First-principles data

Crystal, Case, Method, Remark, Result
bare Ru(0001), "reaction RuO4 → RuO3* + O* at a full inhibitor layer of benzenethiol (bound by PhSH → C6H5* + S* + ½ H2; 1.9 per nm²), 1.57 nm² cell", optB88-vdW//r2SCAN+rVV10, not checked against measurements, "transition-state energy (relative to the separated reactants) -3.04 eV; shift of the transition-state energy by the inhibitor (inhibited less uninhibited surface, each at its best site) 1.52 eV"
amorphous SiO2 with 4.1 OH per nm², "reaction O-[C5H13O2Si]* + RuCp2 → O-Ru(C5H5)* + [C5H13O2Si]C5H5 (RuCp2 = bis(cyclopentadienyl)ruthenium) at a full inhibitor layer of trimethoxy(propyl)silane (bound by Si(nPr)(OMe)3 + H* → SiC5H13O2* + CH4O; 2.8 per nm²), less one molecule per cell,, 1.45 nm² cell", HSE06-D3(BJ)//r2SCAN+rVV10, "not checked against measurements; a higher saddle may lie on the way; from a constrained structure, not a true saddle; one patch of a glass that a learned potential made; the slab has a lower form", transition-state energy (relative to the separated reactants) 3.33 eV; activation barrier (from the adsorbed state) 4.08 eV
amorphous Si3N4 with 4.3 NH2 and 4.3 NH per nm², "reaction Ru(tmm)(CO)3 → Ru(tmm)(CO)2* + CO (Ru(tmm)(CO)3 = tricarbonyl(trimethylenemethane)ruthenium) at a full inhibitor layer of butyltrihydroxysilane (bound by Si(nBu)(OH)3 + NH2* → SiC4H11O3* + NH3; 3.4 per nm²), 1.16 nm² cell", rev-vdW-DF2//r2SCAN+rVV10, "not checked against measurements; from a constrained structure, not a true saddle; its edge-sharing tetrahedra may be unusually reactive; one patch of a glass that a learned potential made; the slab has a lower form", "transition-state energy (relative to the separated reactants) 4.21 eV; activation barrier (from the adsorbed state) 4.68 eV; shift of the transition-state energy by the inhibitor (inhibited less uninhibited surface, each at its best site) 3.23 eV"
clean W(110) surface, "reaction MoCp2H2 → C10H11Mo* + H* (by C-H scission; MoCp2H2 = bis(cyclopentadienyl)dihydridomolybdenum) at a full inhibitor layer of butanethiol (bound by BuSH → C4H9* + S* + ½ H2; 2.7 per nm²), 1.48 nm² surface unit cell", optB88-vdW//r2SCAN+rVV10, "not checked against measurements; the inhibitors move aside, over an unknown barrier; the top may be a constrained point on the way into the layer", transition-state energy (relative to the separated reactants) 0.06 eV
amorphous Al2O3 with 7.2 OH per nm², "reaction O-H* + MoO2Cl2 → O-MoO2Cl* + HCl at a full inhibitor layer of iodoethane (bound by EtI + H* → C2H5* + HI; 4.5 per nm²), less one molecule per cell,, 1.11 nm² cell", rev-vdW-DF2//r2SCAN+rVV10, not checked against measurements; one patch of a glass that a learned potential made; the slab has a lower form, transition-state energy (relative to the separated reactants) -0.21 eV; activation barrier (from the adsorbed state) 0.63 eV; reaction energy (from the separated reactants to the adsorbed products) -0.62 eV; reaction energy (from the separated reactants to the separated products) -0.36 eV
OH-terminated amorphous TiO2 (4.1 OH nm⁻²), "reaction [C2H5O]* + Ru(EtCp)2 → EtCp* + [C2H5O]Ru(EtCp) (Ru(EtCp)2 = bis(ethylcyclopentadienyl)ruthenium) at a full inhibitor layer of ethanol (bound by EtOH + OH* → C2H5O* + H2O; 4.1 per nm²), less one molecule per cell,, 1.46 nm² surface unit cell", HSE06-D3(BJ)//r2SCAN+rVV10, "not checked against measurements; from a constrained structure, not a true saddle; one patch of a glass that a learned potential made; the constraint may raise the top; the products lie above the transition state", transition-state energy (relative to the separated reactants) 1.93 eV
amorphous HfO2 with 6.7 OH per nm², "reaction O-H* + Hf(NMe2)4 → O-Hf(NMe2)3* + HNMe2 (Hf(NMe2)4 = tetrakis(dimethylamido)hafnium) at a full inhibitor layer of hexanethiol (bound by HexSH + OH* → C6H13S* + H2O; 4.2 per nm²), less one molecule per cell,, 1.19 nm² cell", HSE06-D3(BJ)//r2SCAN+rVV10, not checked against measurements; an unconfirmed saddle; one patch of a glass that a learned potential made, "transition-state energy (relative to the separated reactants) 0.43 eV; activation barrier (from the adsorbed state) 1.24 eV; shift of the transition-state energy by the inhibitor (inhibited less uninhibited surface, each at its best site) 2.49 eV"
bare TiN(100), "reaction [C6H6N]* + Mo(NtBu)2(NMe2)2 → NMe2* + [C6H6N]Mo(NtBu)2(NMe2) (Mo(NtBu)2(NMe2)2 = bis(tert-butylimido)bis(dimethylamido)molybdenum) at a full inhibitor layer of aniline (bound by aniline → C6H6N* + ½ H2; 4.5 per nm²), 1.78 nm² cell", r2SCAN+rVV10, "not checked against measurements; from a constrained structure, not a true saddle", transition-state energy (relative to the separated reactants) 5.09 eV